Calculated properties

PBEsol predicts that Hf2GeO6 in P-3m1, no. 164 has a ΔEf of -2.68 eV per atom.